a-GaZnO (Ga:Zn = 1:5), O atom (bonded to 1 Ga and 3 Zn; 3.04 Å from the defect) at an O vacancy (charge 0; the missing O was bonded to 1 Ga and 3 Zn; nearest metals Ga at 1.4 Å, Zn at 1.7 Å, Zn at 2.0 Å, Zn at 2.3 Å and Zn at 3.4 Å)
functional: LAK on r²SCAN geometries
remark: such values missed their lab check; a learned potential made the glass
quadrupole coupling C_Q of ¹⁷O: 2.56 MHz

a-GaZnO (Ga:Zn = 1:1), O atom (bonded to 2 Ga and 1 Zn; 3.62 Å from the defect) at an O vacancy (charge 0; the missing O was bonded to 4 Zn; nearest metals Zn at 1.8 Å, Zn at 1.8 Å, Zn at 1.9 Å, Zn at 3.0 Å and Ga at 3.3 Å)
functional: r2SCAN
remark: such values missed their lab check; a learned potential made the glass
quadrupole coupling C_Q of ¹⁷O: 5.72 MHz
field-gradient asymmetry η: 0.25

amorphous In-Ga-Zn oxide (In:Ga:Zn = 1:2:1), O atom (neighbours Ga at 1.85 Å (which has 4 O), Ga at 2.08 Å (5 O), In at 2.12 Å (5 O); 2.16 Å from the defect) at an O vacancy (charge +2; the missing O was bonded to 1 In and 3 Ga; nearest metals In at 2.0 Å, Ga at 2.3 Å, Ga at 2.3 Å, Ga at 2.6 Å and Ga at 3.4 Å)
functional: r2SCAN
remark: such values missed their lab check; a learned potential made the glass; includes a lasting rearrangement of the glass
quadrupole coupling C_Q of ¹⁷O: 4.54 MHz
field-gradient asymmetry η: 0.47

amorphous 1:3:6 indium-gallium-zinc oxide, O atom (bonded to 1 In, 1 Ga and 2 Zn at 1.86 to 2.21 Å), defect-free quenched configuration #6
functional: r2SCAN
remark: such values missed their lab check; a learned potential made the glass
quadrupole coupling C_Q of ¹⁷O: 1.53 MHz
field-gradient asymmetry η: 0.47

amorphous In-Ga-Zn oxide (In:Ga:Zn = 2:1:3), O atom (bonded to 1 In, 1 Ga and 1 Zn at 1.85 to 2.05 Å), defect-free, quenched sample 5
functional: HSE06 on r²SCAN geometries
remark: such values missed their lab check; a learned potential made the glass
quadrupole coupling C_Q of ¹⁷O: 5.08 MHz

amorphous In-Ga oxide (In:Ga = 1:2), O atom (of a hydroxyl; neighbours Ga at 1.95 Å (which has 5 O), In at 2.21 Å (5 O); H at 0.985 Å; 0.98 Å from the defect) at interstitial H (charge -1; as a hydroxyl; nearest metals Ga at 2.4 Å, Ga at 2.6 Å, In at 2.6 Å, Ga at 2.7 Å and In at 3.0 Å)
functional: HSE06 on r²SCAN geometries
remark: such values missed their lab check; a learned potential made the glass; metals trap two of the electrons, and in HSE06 such forms are almost never as stable as charge +1; the sign means little, as η is near 1
quadrupole coupling C_Q of ¹⁷O: 5.31 MHz
field-gradient asymmetry η: 0.88

amorphous In-Ga-Zn oxide (In:Ga:Zn = 1:3:2), O atom (bonded to 1 In and 2 Ga; 3.64 Å from the defect) at interstitial H (charge +1; as a hydroxyl; nearest metals Ga at 2.3 Å, Ga at 2.4 Å, Zn at 2.5 Å, Zn at 2.9 Å and Ga at 3.1 Å)
functional: r2SCAN
remark: such values missed their lab check; a learned potential made the glass; includes a lasting rearrangement of the glass
quadrupole coupling C_Q of ¹⁷O: 2.90 MHz
field-gradient asymmetry η: 0.70

amorphous 2:3:1 indium-gallium-zinc oxide, O atom (bonded to 2 Ga and 1 Zn; 2.74 Å from the defect) at an O vacancy holding one H (charge -1; as H on metal; the missing O was bonded to 3 In; nearest metals In at 1.8 Å, In at 2.3 Å, In at 2.5 Å, Zn at 2.9 Å and Ga at 3.0 Å)
functional: HSE06 on r²SCAN geometries
remark: such values missed their lab check; a learned potential made the glass; metals trap two of the electrons, and in HSE06 such forms are almost never as stable as charge +1
quadrupole coupling C_Q of ¹⁷O: 4.79 MHz

amorphous In-Ga oxide (In:Ga = 1:1), O atom (bonded to 2 In and 2 Ga; to 1 In and 2 Ga without the defect; 3.08 Å from the defect) at an O vacancy (charge +2; the missing O was bonded to 3 In; nearest metals In at 2.7 Å, In at 2.7 Å, Ga at 2.8 Å, In at 2.9 Å and In at 3.2 Å)
functional: HSE06 on r²SCAN geometries
remark: such values missed their lab check; a learned potential made the glass
quadrupole coupling C_Q of ¹⁷O: 4.02 MHz

amorphous In-Ga-Zn oxide (In:Ga:Zn = 3:2:1), O atom (bonded to 3 In and 1 Zn at 2.01 to 2.26 Å), defect-free, quenched sample 6
functional: HSE06 on r²SCAN geometries
remark: such values missed their lab check; a learned potential made the glass
quadrupole coupling C_Q of ¹⁷O: 2.83 MHz

amorphous In-Ga-Zn oxide (In:Ga:Zn = 2:1:1), O atom (bonded to 3 In and 1 Ga; 3.08 Å from the defect) at two interstitial H from a split H2 (charge 0; as one H on metal and a hydroxyl; the metals nearest to either H are In at 1.7 Å, Zn at 2.5 Å, Ga at 2.6 Å, In at 2.6 Å and Ga at 3.0 Å)
functional: LAK on r²SCAN geometries
remark: such values missed their lab check; a learned potential made the glass; the structure isn't a minimum in HSE06; the sign means little, as η is near 1
quadrupole coupling C_Q of ¹⁷O: -1.92 MHz

amorphous 1:4:1 indium-gallium-zinc oxide, O atom (bonded to 1 In, 2 Ga and 1 Zn; 2.57 Å from the defect) at an O vacancy holding one H (charge -1; as H on metal; the missing O was bonded to 2 Ga; nearest metals Ga at 1.9 Å, Ga at 2.3 Å, Zn at 2.6 Å, Ga at 2.9 Å and Zn at 3.0 Å)
functional: r2SCAN
remark: such values missed their lab check; a learned potential made the glass; metals trap two of the electrons, and in HSE06 such forms are almost never as stable as charge +1
quadrupole coupling C_Q of ¹⁷O: -2.93 MHz
field-gradient asymmetry η: 0.18

amorphous 10:1:1 indium-gallium-zinc oxide, O atom (bonded to 2 In and 1 Ga; 3.94 Å from the defect) at an O vacancy (charge +2; the missing O was bonded to 4 In; nearest metals In at 2.2 Å, In at 2.4 Å, In at 2.7 Å, In at 2.8 Å and In at 3.5 Å)
functional: LAK on r²SCAN geometries
remark: such values missed their lab check; a learned potential made the glass
quadrupole coupling C_Q of ¹⁷O: 4.79 MHz

amorphous Ga-Zn oxide (Ga:Zn = 1:2), O atom (bonded to 1 Ga and 2 Zn at 1.83 to 1.96 Å), defect-free, quenched sample 3
functional: r2SCAN
remark: such values missed their lab check; a learned potential made the glass
quadrupole coupling C_Q of ¹⁷O: 4.41 MHz
field-gradient asymmetry η: 0.54

amorphous 5:1:6 indium-gallium-zinc oxide, O atom (bonded to 1 In and 3 Zn; 2.59 Å from the defect) at interstitial H (charge -1; as H on metal; nearest metals Zn at 1.7 Å, Zn at 1.8 Å, Zn at 2.9 Å, Zn at 2.9 Å and In at 3.1 Å)
functional: HSE06 on r²SCAN geometries
remark: such values missed their lab check; a learned potential made the glass; usually not the lowest form at this charge
quadrupole coupling C_Q of ¹⁷O: 1.74 MHz

a-InZnO (In:Zn = 5:1), O atom (bonded to 4 In; 2.94 Å from the defect) at interstitial H (charge -1; as H on metal; nearest metals In at 1.8 Å, In at 1.9 Å, In at 2.1 Å, Zn at 3.1 Å and In at 3.4 Å)
functional: r2SCAN
remark: such values missed their lab check; a learned potential made the glass; the structure isn't a minimum in HSE06; usually not the lowest form at this charge; the sign means little, as η is near 1
quadrupole coupling C_Q of ¹⁷O: 2.52 MHz
field-gradient asymmetry η: 0.96